DFT results

| Compound | Space group | Method | Bulk modulus [GPa] |
|---|---|---|---|
| Ba3Cu2Sn4 | C2/m | DFT-r2SCAN | 42 |
| Mg2Ni3Al | R-3m | DFT-r2SCAN | 123 |
| NiRuSi | Pnma | DFT-r2SCAN | 259 |
| PdP3O9 | P-1 | DFT-r2SCAN | 28 |
| Sc4Pd2In5 | P2/m | DFT-r2SCAN | 79 |
| MnSnS2 | R-3m | DFT-r2SCAN | 61 |
| HfZr2Fe2Pd2As4 | Pm | DFT-r2SCAN | 123 |
| CuCd(SeO3)2 | P21/c | DFT-r2SCAN | 42 |
| LaCrGe3 | P63/mmc | DFT-r2SCAN | 78 |
| Ba5Mg4Zn | P4/mmm | DFT-r2SCAN | 18 |
| V12Cr | R-3m | DFT-r2SCAN | 158 |
| CuTh2(PO4)3 | C2/c | DFT-r2SCAN | 115 |